rVV10 run on Hf2Se3Te (space group Cm), at 2 GPa finished: density of states within about 0.2 eV of the Fermi energy = 0.117 states/eV per atom
WC run on TiHf₂N₂ (space group R3̄m), +3.38% shear strain between [0001] and [1-100] (remark: doubtful: the average over energy may be far from the value at the Fermi level itself, and can even change the other way) finished: density of states within about 0.2 eV of the Fermi energy = 0.491 states/eV per atom
DFT (r2SCAN) run on PtHfSr (space group P4/nmm) finished: density of states within about 0.2 eV of the Fermi energy = 0.834 states/eV per atom, directionally averaged bare plasma frequency = 3.440 eV, unscreened plasma energy in the basal plane = 4.071 eV, intraband plasma frequency ω_p (E ∥ c) = 1.536 eV, product of resistivity and electron mean free path, averaged over directions = 17.75 10⁻¹⁶ Ω m², (ρλ)_ab = 12.62 10⁻¹⁶ Ω m²
DFT (r2SCAN) run on CuPtMo₅Nb (space group Pmm2) finished: density of states within about 0.2 eV of the Fermi energy = 1.017 states/eV per atom
r2SCAN+SOC run on Zn₂YCa (space group Fm3̄m) finished: density of states within about 0.2 eV of the Fermi energy = 0.572 states/eV per atom, average band velocity magnitude at E_F = 5.521 10⁵ m/s
DFT-PBEsol run on PbSc (space group Cmcm) finished: density of states within about 0.2 eV of the Fermi energy = 0.637 states/eV per atom, average band velocity magnitude at E_F = 4.096 10⁵ m/s
DFT (r2SCAN) run on In₂Se (diindium selenide) (space group P3̄m1), -0.5% biaxial strain in the (11-20) plane finished: density of states within about 0.2 eV of the Fermi energy = 0.289 states/eV per atom, average band velocity magnitude at E_F = 8.486 10⁵ m/s, strain-induced change in total energy = 0.275 meV/atom, average in-plane stress (tensile positive) = -0.330 GPa
DFT (LDA) run on Al₂PtNi (space group P4/mmm), +1.6% uniaxial strain along [001] finished: density of states within about 0.2 eV of the Fermi energy = 0.435 states/eV per atom, average band velocity magnitude at E_F = 6.358 10⁵ m/s